Relaxed structures from a DFT study of (CH3)3CNH2 adsorbed on Mo(110) precovered with 10.7 O per nm²

They can include metastable forms and reference structures, such as a clean host or a free molecule. Learned potentials proposed many of the starting structures, and made any amorphous part.

A slab (C4H11Mo64NO12), relaxed in rev-vdW-DF2 with the first 32 atoms held:
92
Lattice="10.9074 0 0 -3.6358 10.2836 0 0 0 25" pbc="T T F"
Mo 0 0 6
Mo 2.727 0 6
Mo 5.454 0 6
Mo 8.181 0 6
Mo -0.909 2.571 6
Mo 1.818 2.571 6
Mo 4.545 2.571 6
Mo 7.272 2.571 6
Mo -1.818 5.142 6
Mo 0.909 5.142 6
Mo 3.636 5.142 6
Mo 6.363 5.142 6
Mo -2.727 7.713 6
Mo 0 7.713 6
Mo 2.727 7.713 6
Mo 5.454 7.713 6
Mo 0.909 1.285 8.226
Mo 3.636 1.285 8.226
Mo 6.363 1.285 8.226
Mo 9.089 1.285 8.226
Mo 0 3.856 8.226
Mo 2.727 3.856 8.226
Mo 5.454 3.856 8.226
Mo 8.181 3.856 8.226
Mo -0.909 6.427 8.226
Mo 1.818 6.427 8.226
Mo 4.545 6.427 8.226
Mo 7.272 6.427 8.226
Mo -1.818 8.998 8.226
Mo 0.909 8.998 8.226
Mo 3.636 8.998 8.226
Mo 6.363 8.998 8.226
Mo 7.309 2.563 10.449
Mo 7.243 10.265 10.431
Mo 2.7 -0.001 10.456
Mo 5.411 0.008 10.459
Mo 8.158 0.009 10.491
Mo -0.866 2.534 10.486
Mo 1.892 2.523 10.46
Mo 4.588 2.547 10.451
Mo -1.741 5.147 10.459
Mo 0.99 5.113 10.494
Mo 3.708 5.129 10.482
Mo 6.432 5.15 10.46
Mo -2.719 7.705 10.465
Mo 0.018 7.711 10.476
Mo 2.746 7.713 10.488
Mo 5.454 7.711 10.463
Mo -1.902 8.873 12.638
Mo 0.812 8.916 12.648
Mo 0.721 1.082 12.659
Mo 6.082 1.224 12.681
Mo 0.334 3.764 12.651
Mo 3.158 3.821 12.675
Mo 5.853 3.881 12.664
Mo 8.567 3.939 12.672
Mo 1.947 6.317 12.745
Mo -0.756 6.357 12.736
Mo 4.685 6.371 12.746
Mo 7.398 6.389 12.735
Mo 3.518 8.939 12.679
Mo 6.263 8.908 12.685
Mo 8.789 1.305 12.752
Mo 3.35 1.134 12.86
O 4.646 2.546 13.694
O 7.406 2.516 13.677
O 1.743 2.568 13.695
O 10.157 0.378 13.836
O 0.549 5.345 13.902
O 3.296 5.407 13.935
O 6.024 5.444 13.938
O 8.752 5.456 13.948
O 2.142 8.028 13.875
O -0.554 8.058 13.906
O 4.836 8.06 13.909
O 7.64 8.07 13.907
N 3.14 0.473 15.105
H -0.618 9.733 15.092
H 2.202 0.858 15.289
H 5.882 1.068 15.34
H 1.89 9.649 15.793
H 4.225 2.92 15.895
C 5.423 0.417 16.101
C 3.964 0.795 16.343
C 3.805 2.278 16.678
H 2.744 2.54 16.811
H 6.002 0.558 17.026
H -0.146 9.144 17.249
C -0.241 10.217 17.48
H 4.326 2.497 17.622
H 2.331 0.159 17.65
H 3.938 0.131 18.415

A slab (C4H11Mo64NO12), relaxed in rev-vdW-DF2 with the first 32 atoms held:
92
Lattice="10.9074 0 0 -3.6358 10.2836 0 0 0 25" pbc="T T F"
Mo 0 0 6
Mo 2.727 0 6
Mo 5.454 0 6
Mo 8.181 0 6
Mo -0.909 2.571 6
Mo 1.818 2.571 6
Mo 4.545 2.571 6
Mo 7.272 2.571 6
Mo -1.818 5.142 6
Mo 0.909 5.142 6
Mo 3.636 5.142 6
Mo 6.363 5.142 6
Mo -2.727 7.713 6
Mo 0 7.713 6
Mo 2.727 7.713 6
Mo 5.454 7.713 6
Mo 0.909 1.285 8.226
Mo 3.636 1.285 8.226
Mo 6.363 1.285 8.226
Mo 9.089 1.285 8.226
Mo 0 3.856 8.226
Mo 2.727 3.856 8.226
Mo 5.454 3.856 8.226
Mo 8.181 3.856 8.226
Mo -0.909 6.427 8.226
Mo 1.818 6.427 8.226
Mo 4.545 6.427 8.226
Mo 7.272 6.427 8.226
Mo -1.818 8.998 8.226
Mo 0.909 8.998 8.226
Mo 3.636 8.998 8.226
Mo 6.363 8.998 8.226
Mo -0.867 2.525 10.434
Mo 1.845 2.538 10.441
Mo -0.938 10.275 10.429
Mo 1.797 10.275 10.446
Mo 4.525 10.265 10.431
Mo 7.248 10.276 10.433
Mo 4.543 2.585 10.467
Mo 7.251 2.561 10.524
Mo -1.751 5.111 10.49
Mo 0.973 5.126 10.473
Mo 3.702 5.147 10.456
Mo 6.42 5.13 10.531
Mo -2.695 7.713 10.48
Mo 0.028 7.712 10.486
Mo 2.75 7.705 10.479
Mo 5.477 7.714 10.47
Mo 3.458 1.204 12.629
Mo 6.204 1.189 12.574
Mo 8.478 3.77 12.617
Mo 8.96 1.096 12.674
Mo 0.692 1.212 12.661
Mo 0.45 3.883 12.67
Mo 3.166 3.903 12.683
Mo -0.758 6.326 12.742
Mo 1.999 6.377 12.74
Mo 4.737 6.381 12.721
Mo 7.468 6.397 12.728
Mo 0.813 8.929 12.675
Mo 6.313 8.919 12.651
Mo -1.881 8.955 12.656
Mo 3.547 8.967 12.734
Mo 5.866 3.93 13.146
O 1.995 2.464 13.649
O -0.88 2.57 13.641
O 4.781 2.34 13.697
O 7.522 0.412 13.911
O 0.601 5.434 13.942
O 8.751 5.356 13.902
O 3.341 5.472 13.943
O -0.557 8.031 13.872
O 2.144 8.06 13.917
O 4.934 8.079 13.888
O 7.669 8.083 13.884
O 6.085 5.638 14.047
H 7.483 2.584 15.092
N 6.882 3.415 15.186
H 7.519 4.221 15.28
H 4.214 4 15.838
H 4.913 1.565 15.905
H 6.518 1.098 16.526
C 6.153 3.254 16.518
H 5.3 5.267 16.452
C 5.682 1.805 16.649
C 4.979 4.226 16.594
H 7.538 4.61 17.527
H 5.253 1.652 17.649
H 8.048 2.897 17.551
C 7.18 3.572 17.612
H 4.504 4.14 17.582
H 6.723 3.451 18.605

A slab (C4H11Mo64NO12), relaxed in rev-vdW-DF2 with the first 32 atoms held:
92
Lattice="10.9074 0 0 -3.6358 10.2836 0 0 0 25" pbc="T T F"
Mo 0 0 6
Mo 2.727 0 6
Mo 5.454 0 6
Mo 8.181 0 6
Mo -0.909 2.571 6
Mo 1.818 2.571 6
Mo 4.545 2.571 6
Mo 7.272 2.571 6
Mo -1.818 5.142 6
Mo 0.909 5.142 6
Mo 3.636 5.142 6
Mo 6.363 5.142 6
Mo -2.727 7.713 6
Mo 0 7.713 6
Mo 2.727 7.713 6
Mo 5.454 7.713 6
Mo 0.909 1.285 8.226
Mo 3.636 1.285 8.226
Mo 6.363 1.285 8.226
Mo 9.089 1.285 8.226
Mo 0 3.856 8.226
Mo 2.727 3.856 8.226
Mo 5.454 3.856 8.226
Mo 8.181 3.856 8.226
Mo -0.909 6.427 8.226
Mo 1.818 6.427 8.226
Mo 4.545 6.427 8.226
Mo 7.272 6.427 8.226
Mo -1.818 8.998 8.226
Mo 0.909 8.998 8.226
Mo 3.636 8.998 8.226
Mo 6.363 8.998 8.226
Mo 4.54 2.58 10.446
Mo -0.898 10.282 10.437
Mo 7.25 10.257 10.438
Mo 5.441 0.02 10.479
Mo -0.862 2.54 10.49
Mo 1.874 2.513 10.456
Mo 7.28 2.564 10.476
Mo -1.757 5.122 10.486
Mo 0.978 5.097 10.475
Mo 3.684 5.127 10.478
Mo 6.398 5.157 10.45
Mo -2.707 7.697 10.47
Mo 0.022 7.697 10.48
Mo 2.743 7.697 10.492
Mo 5.45 7.719 10.475
Mo 4.548 10.274 10.468
Mo 0.881 0.98 12.63
Mo 6.299 1.303 12.59
Mo 8.352 3.87 12.642
Mo -1.838 8.855 12.625
Mo 0.235 3.715 12.67
Mo 2.917 3.926 12.723
Mo 5.699 3.939 12.715
Mo 1.931 6.375 12.678
Mo 7.39 6.393 12.721
Mo 4.694 6.452 12.726
Mo 6.363 8.922 12.724
Mo 0.844 8.953 12.654
Mo 3.498 1.155 12.844
Mo 9.023 1.266 12.754
Mo -0.716 6.269 12.754
Mo 3.593 9.011 12.75
O 4.91 2.429 13.749
O 1.723 2.589 13.717
O 9.65 2.922 13.832
O 10.385 0.304 13.911
O 7.548 0.427 13.898
O 8.74 5.433 13.896
O 3.233 5.491 13.919
O 5.998 5.483 13.945
O -0.497 7.982 13.871
O 2.151 8.037 13.862
O 7.729 8.033 13.908
O 4.929 8.087 13.943
N 3.194 0.478 15.1
H -0.492 9.732 15.1
H 2.214 0.782 15.201
H 5.891 1.106 15.603
H 4.189 2.968 15.873
H 1.842 9.714 16.056
C 5.35 0.49 16.329
C 3.875 0.872 16.401
C 3.678 2.369 16.635
H 2.609 2.633 16.633
H 5.818 0.64 17.313
H -0.34 9.272 17.351
C 3.177 0.071 17.51
H 2.101 0.3 17.551
H 4.09 2.642 17.617
H 3.615 0.321 18.488

A slab (Mo64O12), relaxed in rev-vdW-DF2 with the first 32 atoms held:
76
Lattice="10.9074 0 0 -3.6358 10.2836 0 0 0 25" pbc="T T F"
Mo 0 0 6
Mo 2.727 0 6
Mo 5.454 0 6
Mo 8.181 0 6
Mo -0.909 2.571 6
Mo 1.818 2.571 6
Mo 4.545 2.571 6
Mo 7.272 2.571 6
Mo -1.818 5.142 6
Mo 0.909 5.142 6
Mo 3.636 5.142 6
Mo 6.363 5.142 6
Mo -2.727 7.713 6
Mo 0 7.713 6
Mo 2.727 7.713 6
Mo 5.454 7.713 6
Mo 0.909 1.285 8.226
Mo 3.636 1.285 8.226
Mo 6.363 1.285 8.226
Mo 9.089 1.285 8.226
Mo 0 3.856 8.226
Mo 2.727 3.856 8.226
Mo 5.454 3.856 8.226
Mo 8.181 3.856 8.226
Mo -0.909 6.427 8.226
Mo 1.818 6.427 8.226
Mo 4.545 6.427 8.226
Mo 7.272 6.427 8.226
Mo -1.818 8.998 8.226
Mo 0.909 8.998 8.226
Mo 3.636 8.998 8.226
Mo 6.363 8.998 8.226
Mo 1.869 2.532 10.442
Mo -0.941 10.274 10.438
Mo 1.788 10.282 10.446
Mo 7.244 10.269 10.447
Mo 8.163 0.006 10.488
Mo -0.873 2.534 10.488
Mo 4.582 2.539 10.458
Mo 7.299 2.562 10.454
Mo -1.741 5.146 10.466
Mo 0.989 5.118 10.49
Mo 3.703 5.13 10.482
Mo 6.428 5.138 10.472
Mo -2.716 7.707 10.473
Mo 0.022 7.716 10.487
Mo 2.749 7.718 10.495
Mo 5.459 7.708 10.463
Mo 0.337 3.761 12.644
Mo 0.722 1.093 12.697
Mo 3.373 1.193 12.672
Mo 6.12 1.203 12.675
Mo 8.816 1.297 12.735
Mo 3.171 3.872 12.686
Mo 5.855 3.882 12.699
Mo 8.564 3.939 12.679
Mo 1.948 6.332 12.749
Mo -0.748 6.365 12.738
Mo 4.702 6.38 12.743
Mo 7.409 6.398 12.737
Mo -1.879 8.903 12.665
Mo 0.813 8.94 12.675
Mo 3.52 8.948 12.69
Mo 6.271 8.907 12.688
O 1.839 2.534 13.637
O 4.653 2.451 13.668
O 7.424 2.502 13.674
O 10.162 0.361 13.843
O 0.555 5.337 13.889
O 3.305 5.437 13.943
O 6.037 5.454 13.941
O 8.764 5.454 13.942
O -0.539 8.042 13.897
O 2.151 8.028 13.877
O 4.845 8.068 13.909
O 7.657 8.07 13.902
